Sn2SiS2Se4 in P3m1
functional: HISS
calculated min. direct gap: 1.635 eV

BaNa2SnS2Se2 in C2
functional: r2SCAN
electron effective mass: 0.36 m_0

HfTiSe2Te2 in P3m1, ε_biax = -1% in the (0001) plane
functional: r2SCAN-L
calculated VBM–CBM gap: 0.00 eV

Ba3MgO in Pm-3m
functional: LAK
atomic volume: 36.3 Å3/atom

In4S3 in R-3m
functional: PBEsol
bulk modulus: 49 GPa

Cu2ZnHfSe4 in I-4
functional: r2SCAN
atomic volume: 22.9 Å3/atom

Sn2SiN4 in P21/m
functional: PBEsol
electron effective mass: 0.21 m_0

VAu in P4/nmm, at 16 gigapascals
functional: LDA (VWN)
net spin moment: 0.00 μB per atom

Cu9Sn2Rh in Immm
functional: PBEsol
DOS within ~0.4 eV of E_F: 0.435 states/eV per atom
Hill shear modulus: 39.58 GPa
aggregate Young's modulus Y (VRH): 108.8 GPa
highest zone-center phonon frequency of the computed cell: 228.6 cm⁻¹
formation energy referenced to the I4/mmm phases of Cu3Sn and Cu3Rh: -14.09 meV atom⁻¹
Poisson's ratio (Hill): 0.375

In2GaAsSb2 in P3m1, ε_biax = -0.75% in the (0001) plane
functional: PBEsol
remark: without LO-TO splitting
highest optical phonon frequency at Γ: 214 cm⁻¹

GeSi3 in Cmcm, ε_biax = -0.75% in the (001) plane
functional: r2SCAN
a-axis length: 7.707 Å
unit-cell parameter b: 10.89 Å
cell length c: 3.899 Å
density ρ: 3.185 g cm⁻³
⟨d_NN⟩: 2.350 Å
shortest Si nearest-neighbour distance: 2.338 Å

Li2AgCl3 in Immm
functional: BEEF-vdW
remark: doubtful: the result may have an error that comes from the set-up or the analysis
lowest zone-center optical phonon frequency (negative if imaginary): -209.7 cm⁻¹

Mo2Co3Ag in P-6m2
functional: PBEsol
calculated VBM–CBM gap: 0.00 eV

SnGe5Si2 in Cmm2
functional: PET-OMat-S (machine-learned potential)
atomic volume: 24.4 Å3/atom

Ti2Rh in Fd-3m
functional: r2SCAN+SOC
DOS within ~0.2 eV of E_F: 1.701 states/eV per atom

Y3Fe2Mg in P4/mmm
functional: PBEsol
density ρ: 5.213 g cm⁻³
⟨d_NN⟩: 2.955 Å
a-axis length: 3.382 Å
cell length c: 11.22 Å
avg. NN distance at the Mg site (14 neighbors): 3.451 Å